We ran r2SCAN+SOC on Ga on the Sn site in Cr3Si-type SnMo3 (1/8 substitution) and found that its ΔE_sub is -0.96 eV.
When Ge on the Al site (5-fold site) in Al2Zn2Ca (Cmme, #67) (1/12 substitution) is calculated with DFT-HSE06, the ΔE_sub is -0.56 eV.
When Pt substituting for Cu (site 2 of 3) in Sr4Cu3Ga (Pmm2) (1 in 12) is calculated with DFT-HSE06 (remark: doubtful: it includes the strain energy of another functional's geometry), the ΔE_sub is -1.99 eV.
When Li on the Ru site in FeSi-type RuSi (P2_13, #198) (1/16 substitution) is calculated with PET-OMat-S (machine-learned potential), the ΔE_sub is 0.30 eV.
When Ga substituting for Sn (site 2 of 2) in SnSi2Ge3 (Pmm2) (1 in 8) is calculated with OFR2 (remark: doubtful: it includes the strain energy of another functional's geometry), the ΔE_sub is -0.18 eV.
When Mg on the Ti site (next to 4 Ir, 4 Rh and 4 Ti) in Rh2IrTi3 (P4/mmm, #123) (1/12 substitution) is calculated with DFT-r2SCAN, the ΔE_sub is 0.20 eV.
We ran r2SCAN+D3(BJ) on Cl on the S site (site 5 of 7) in W3TaS7Se (Pm, #6) (1/28 substitution) and found that its ΔE_sub is -0.27 eV.
When Ag on the In site in InPd9Mg2 (P4/mmm, #123) (1/4 substitution) is calculated with rMS-RPBEl (remark: doubtful: it includes the strain energy of another functional's geometry), the ΔE_sub is 1.69 eV.